First-principles data

LAK on r²SCAN geometries gives an O atom (bonded to 3 In and 1 Zn; to 2 In and 1 Zn without the defect; 2.50 Å from the defect) at interstitial H (charge -1; as H on metal; nearest metals In at 1.9 Å, In at 2.0 Å, Zn at 2.3 Å, Zn at 2.8 Å and In at 3.2 Å) in amorphous In-Ga-Zn oxide (In:Ga:Zn = 3:1:2) (remark: such values missed their lab check; a learned potential made the glass; usually not the lowest form at this charge) a ¹⁷O quadrupole coupling C_Q (eQV_zz/h) of 3.04 MHz.
transition-state theory on r²SCAN+rVV10 gives one W atom adsorbed on two Mo monolayers grown pseudomorphically on Ta(110) (remark: not checked against measurements; the added element's arrangement is assumed) a hopping rate per path in the easiest direction at 25 °C of 0.037 s⁻¹, a hopping rate per path in the easiest direction at 100 °C of 22 s⁻¹, a hopping rate per path in the easiest direction at 250 °C of 32000 s⁻¹ and a hopping rate per path in the easiest direction at 400 °C of 1.8e+06 s⁻¹.
r²SCAN on r²SCAN+rVV10 geometries predicts that intact adsorbed Hf(OtBu)4 on surface-hydroxylated (0001) α-Al2O3 (areal density of bridging OH = 15.3 nm⁻²) (coverage 0.73 per nm²) has a ΔE_vac relative to the adsorbate-free surface of -0.09 eV.
r²SCAN on HSE06 geometries predicts that an O monovacancy next to Nb on the Hf site in m-hafnium oxide (charge -1, spin 1, on the O site with 4 Hf at a mean 2.20 Å, about C1 symmetry, nucleus: O with 3 Hf at 2.04 to 2.13 Å, 3.52 Å from the atom with the most spin) has a spin density integrated over the atom's Voronoi cell of 0.032 electrons.
r²SCAN+rVV10//rev-vdW-DF2 predicts that the splitting of surface-bound NH3 into surface-bound NH2 and H on the rhodium (211) surface already carrying 1.7 cyclopentadienyl ligands per square nanometer (1.78 nm² cell) (remark: the same calculation in rev-vdW-DF2 missed its lab check on clean surfaces' barriers; the search may have missed a lower arrangement of the layer; the slab's lower magnetic state isn't used) has an activation energy from the adsorbed reactant of 0.81 eV and an ETS − E(separately adsorbed products) of 1.40 eV.
PBEsol ΔSCF on r²SCAN+rVV10 geometries gives a C atom (in C2F3; bonded to 2 F and C, and to Si of the surface) of reacted hexafluorobutadiene (split into C2F3 (on N and Si), C2F2 (on N and Si) and F (on Si)) on pristine (0001) facet of β-phase Si3N4 (coverage 0.67 per nm²) (remark: its lab check passed, but had no case like this; the surface is metastable, as it has a lower form; other products may be lower; less sure, as electrons probably drifted into a level that the hole pulls down) a C 1s BE (vs. E_vac of the adsorbate-free surface, one-point calibration to experiment) of 294.48 eV.
HSE06 on r²SCAN geometries predicts that beryllium telluride (BeTe) (F-43m, No. 216) (in shear on (111) along [-1-12], other stresses relaxed) (remark: the same calculation in r2SCAN missed its lab check) has a theoretical shear strength estimated at the r2SCAN peak-stress strain of 11.1 GPa.
RPBE on r²SCAN geometries predicts that Au on Nb's site in NbN (P-6m2) (remark: not checked against measurements) has a dissolution energy of Au with elemental bulk Au and Nb as reference states of 5.19 eV.
rev-vdW-DF2//r²SCAN+rVV10 gives the reaction O-Ti(C5Me5)(OMe)2* + O3 → O-Ti(OMe)2(C5Me5O3)* (oxidant's insertion; following O-H* + Ti(C5Me5)(OMe)3 → O-Ti(C5Me5)(OMe)2* + MeOH; the grafted Ti is bonded to one O of the surface) on α-cristobalite SiO2(101) with 4.9 single silanols per nm² (1.63 nm² cell) (remark: not checked against measurements; its electronic state is in doubt; one determinant describes ozone poorly) an activation barrier from the adsorbed state of 0.40 eV, an ETS − E(separated reactants) of -0.02 eV and a reverse reaction barrier of 0.71 eV.
harmonic transition-state theory on rev-vdW-DF2 gives the reaction MoO2F2* → MoOF2* + O* on Mo(110) precovered with 10.7 Si per nm² (1.12 nm² cell) (remark: this method missed its lab check on clean surfaces' barriers; the barrier may be too high, as the path starts above the reactants' lowest state; may be too fast, as any rise to the separated fragments isn't counted) a log10 γ at 300 °C, γ = reaction probability per gas-surface collision of 0.0.
PBEsol ΔSCF on HSE06 geometries predicts that a Zr atom (bonded to 5 O at 2.09 to 2.22 Å and 1 Al at 3.03 Å; 2.0 Å from the defect's centre; 0.9 Å into the amorphous ZrO2 from the interface) at an O vacancy (charge -1; spin moment 1 μB; 0.1 Å into the amorphous Al2O3 from the interface) in a stack of a-ZrO2 on a-Al2O3 (remark: atoms' shifts narrowly missed their lab check; one small model of the interface) has a zirconium 3d chemical shift excluding final-state screening, referred to the average photoemission line inside the amorphous ZrO2 film without the defect of -0.79 eV and a ΔBE(Zr 3d), final-state component, w.r.t. avg. BE inside defect-free a-ZrO2 of -0.64 eV.
HISS predicts that complex of one oxygen vacancy and 2 hydrogen atoms near the a-HfO2/a-SiO2 interface (2.0 Å into the amorphous HfO2 from interface 1) (remark: one site in one model; a metastable level in HSE06; the passivant doesn't stay bonded at the defect; the defect moves or rebonds away from this site; an unsure charge correction; the same calculation in HSE06 missed its lab check) has a thermodynamic transition level ε(+4/+3) relative to the valence band maximum of amorphous HfO2 of 4.95 eV and a thermodynamic transition level ε(+3/+2) relative to the valence band maximum of amorphous HfO2 of 1.20 eV.